With PET-OMat-S (machine-learned potential), we obtain for Mo-site Ru (RuMo) in Ti₄MoC₄N (space group R-3m) (sublattice concentration 1/4) an energy of substitution of 1.69 eV.

With r2SCAN+SOC, we obtain for Cu substituting for Ag in Zr2AgIn (space group P4/mmm) (1 in 8) (remark: doubtful: it includes the strain energy of another functional's geometry) an energy of substitution of 0.06 eV.

With r2SCAN+SOC, we obtain for Mg-site Cd (CdMg) in CaMg₂Au₂ (space group I4/mmm) (sublattice concentration 1/10) (remark: doubtful: it includes the strain energy of another functional's geometry) an energy of substitution of 0.30 eV.

Calculations on Mo-site Cr (CrMo) in TiTa₂Mo₆ (space group P-31m) (sublattice concentration 1/18) with PBEsol yield an energy of substitution of 0.53 eV.

With r²SCAN, we obtain for Nb-site Ta (Ta_{Nb}) (site 3 of 3) in Nb₃WV₂C₆ (space group Pm) (sublattice concentration 1/6) an energy of substitution of -0.13 eV.

Calculations on Cd substituting for Ca in Ca2CuO3 (space group Immm) (1 in 10) with SevenNet-l3i5 (machine-learned potential) yield an energy of substitution of 4.11 eV.

Calculations on Ge-site Cu (CuGe) in chalcopyrite CdGeAs₂ (sublattice concentration 1/8) with LDA (remark: doubtful: it includes the strain energy of another functional's geometry) yield an energy of substitution of 1.35 eV.

Calculations on O-site S (SO) (next to 4 Nd) in pyrochlore Nd₂Sn₂O₇ (sublattice concentration 1/28) with OFR2 (remark: doubtful: it includes the strain energy of another functional's geometry) yield an energy of substitution of 5.32 eV.

With r2SCAN+rVV10, we obtain for Al-site Ge (GeAl) in InGaAlSb₃ (space group Amm2) (sublattice concentration 1/4) an energy of substitution of 0.35 eV.

With WC, we obtain for O substituting for N (site 1 of 4) in GaAl4BN6 (space group P3) (1 in 18) (remark: doubtful: it includes the strain energy of another functional's geometry) an energy of substitution of -0.12 eV.

With BEEF-vdW, we obtain for Ag-site Y (YAg) in AgBC₄N₄ (space group P-43m) (sublattice concentration 1/4) an energy of substitution of -1.71 eV.

Calculations on Cu-site Co (CoCu) (12-fold site) in Cu₇Al₆ (space group R-3m) (sublattice concentration 1/28) with HSE06 (remark: doubtful: it includes the strain energy of another functional's geometry) yield an energy of substitution of 0.28 eV.

With r²SCAN, we obtain for P-site Te (TeP) (next to 4 Al) in GaAl₅N₃P₃ (space group P3m1) (sublattice concentration 1/12) (remark: doubtful) an energy of substitution of 2.09 eV.

Calculations on Se-site Br (BrSe) (next to 1 Cu and 2 Sc) in BaScCuSe₃ (space group P2₁/m) (sublattice concentration 1/12) with MACE-MPA-0 (machine-learned potential) yield an energy of substitution of 0.32 eV.

With r2SCAN+SOC, we obtain for a substitutional Rh dopant (RhAu) in bcc Au (sublattice concentration 1/32) an energy of substitution of 0.50 eV.

Calculations on Zr substituting for Hf in HfCuAl2 (space group P4/mmm) (1 in 8) with optB88-vdW (remark: doubtful: it includes the strain energy of another functional's geometry) yield an energy of substitution of -0.20 eV.

With HSE06, we obtain for Pt-site Lu (LuPt) in half-Heusler TiPtGe (sublattice concentration 1/8) (remark: doubtful: it includes the strain energy of another functional's geometry) an energy of substitution of 2.09 eV.

With r²SCAN, we obtain for Sn substituting for Si in orthorhombic ZnSiN2 (space group Pna21) (1 in 8) an energy of substitution of 4.22 eV.

With MACE-MPA-0 (machine-learned potential), we obtain for Mo-site Hf (HfMo) in Nb₂MoCu (space group P4/mmm) (sublattice concentration 1/8) an energy of substitution of 0.41 eV.

With r²SCAN, we obtain for Pt-site Fe (FePt) in Ir₃Pt (space group P4/mmm) (sublattice concentration 1/8) an energy of substitution of -0.68 eV.

Calculations on Fe-site Os (OsFe) in TiFeO₄ (space group I-4m2) (sublattice concentration 1/5) with mBEEF (remark: doubtful: it includes the strain energy of another functional's geometry) yield an energy of substitution of 0.04 eV.

Calculations on Zn substituting for Ga in GaAlB2As4 (space group Amm2) (1 in 4) with PBEsol yield an energy of substitution of 0.29 eV.

With PBEsol, we obtain for Sb-site In (InSb) in Pt₅SnSb (space group P4/mmm) (sublattice concentration 1/4) an energy of substitution of -0.15 eV.

Calculations on S-site O (OS) in 2H-TaS₂ (sublattice concentration 1/16) with optB86b-vdW (remark: doubtful: it includes the strain energy of another functional's geometry) yield an energy of substitution of -1.73 eV.

With r²SCAN, we obtain for Ca substituting for Ta in AlB2-type TaB2 (space group P6/mmm) (1 in 24) an energy of substitution of 0.35 eV.

With r2SCAN+rVV10, we obtain for Rb-site Cs (CsRb) in RbBS₃ (space group P2₁/c) (sublattice concentration 1/8) (remark: doubtful: it includes the strain energy of another functional's geometry) an energy of substitution of -0.15 eV.

Calculations on Se-site Sn (SnSe) (next to 2 Cu and 2 Ge) in orthorhombic Cu₂GeSe₃ (sublattice concentration 1/15) with HSE06 yield an energy of substitution of 1.22 eV.

With HSE06, we obtain for Ag-site Ni (NiAg) (next to 9 Ag and 3 Cu) in Ag₂Cu₅Al₅ (space group P3m1) (sublattice concentration 1/8) an energy of substitution of 0.57 eV.

Calculations on Pb substituting for Cd in CdCN2 (space group R-3m) (1 in 13) with r²SCAN yield an energy of substitution of 0.59 eV.

Calculations on Zr-site Hf (HfZr) in ZrIrPt₂ (space group P4/mmm) (sublattice concentration 1/8) with PBEsol yield an energy of substitution of -0.14 eV.

Calculations on Sn-site Ta (TaSn) in stannite Cu₂CdSnSe₄ (sublattice concentration 1/4) with r2SCAN+rVV10 yield an energy of substitution of 0.16 eV.

With rVV10, we obtain for S-site N (NS) (site 1 of 3) in NbW₃S₃Se₅ (space group P3m1) (sublattice concentration 1/9) an energy of substitution of 1.74 eV.